We ran r2SCAN+rVV10 on rock-salt GaN co-doped with 25 at.% Mg and 8.33 at.% W (cation basis) (fully relaxed, single Ga₃₂Mg₁₂W₄N₄₈ SQS) and found that its average Bader charge per Ga atom is 1.73 e, its average Bader charge per Mg atom is 1.72 e, its average Bader charge per W atom is 2.61 e and its average Bader charge per N atom is -1.80 e.
When GaN:Be,Hf (4.17 and 4.17 cat%, respectively), layered hexagonal structure with the layers fixed flat (fully relaxed, single Ga₄₄Be₂Hf₂N₄₈ SQS) is calculated with r2SCAN+rVV10, the average Bader charge per Ga atom is 1.70 e, the average Bader charge per Be atom is 1.74 e, the average Bader charge per Hf atom is 2.37 e and the average Bader charge per N atom is -1.73 e.